Simulation summary

A neutral In-on-Sr antisite (In_Sr) in hexagonal SrLaIn (P63/mmc) (36-atom supercell, referenced to the pure elements) was studied in DFT (r2SCAN), where its formation energy equals -0.21 eV. Within r²SCAN+rVV10, the tetragonal AgCuGa4(101) surface (P4/mmm) (10.2 Å thin film) (remark: doubtful: it includes the strain energy of another functional's geometry) is found to have a specific surface energy of 1.03 J/m^2. tetragonal Mg4AgCu (I422) was studied in DFT (PBEsol), where its volume equals 18.9 Å3/atom. Within hybrid DFT (HSE06), Al replacing Zn (Al_Zn) (site 1 of 3) in tetragonal MgZn6O7 (I-4m2) (16.7% Al substitution) is found to have a calculated width of the largest electronic gap close to E_F of 1.455 eV and a calculated E_LUMO − E_HOMO of 0.000 eV. Within hybrid DFT (HSE06), the tetragonal Cs2PbCl2At2(100) surface (I4/mmm) (8.5 Å thin film) is found to have a specific surface energy of 0.13 J/m^2. Nb2GaC MAX phase (P63/mmc) was studied in vdW-DF3-opt1, where its average DOS within approximately ±0.4 eV of the Fermi level equals 0.419 states/eV per atom. Ag substituting for Mg in hcp Mg (P63/mmc) (1 in 36) was studied in SevenNet-0 (machine-learned potential), where its substitutional energy equals -0.31 eV. the monoclinic RbHS(010) surface (P21/m) (10.1 Å thin film) was studied in HSE12s, where its calculated E_gap equals 3.92 eV. A neutral missing Se atom (V_Se) (next to 1 Hf and 2 Sn) in monoclinic HfSn3S5Se3 (Pm) (36-site supercell) was studied in optB88-vdW, where its calculated width of the largest electronic gap close to E_F equals 0.396 eV and its calculated E_LUMO − E_HOMO equals 0.000 eV. Within DFT (PBEsol), Ta substituting for Hf in Hf2Zr3TiN6 (C2/m) (1 in 6) (remark: doubtful) is found to have a substitutional energy of 1.43 eV. Within DFT (LDA), the Cu3Au-type MnPt3(311) surface (7.0 Å thin film) is found to have a net magnetic moment μ of 1.08 μB/atom. the orthorhombic NaNiO2(010) surface (Pmmn) (4.5 Å thin film) was studied in r²SCAN+rVV10, where its specific surface energy equals 0.67 J/m^2.